{"formula": "Al8Lu3Tm", "sg": "R3m", "xc": "DFT-PBEsol", "formation energy [eV/atom]": -0.50}